Computed values

## Al/Ru-terminated RuAl(110) with adsorbed CH2C(N)NC
rev-vdW-DF2 results
remark: this method missed its lab check
ΔEf (vs. CH4(g), NH3(g), H2(g)): 4.10 eV